DFT results

Task: estimate the PBE+D3(BJ) result for a 2D slab of antimony selenide (Pnma, #62) (1 layer).
Answer: mean distance to the nearest neighbour 2.714 Å, height between the outermost atoms 6.221 Å, lattice constant a 3.993 Å and lattice constant b 9.769 Å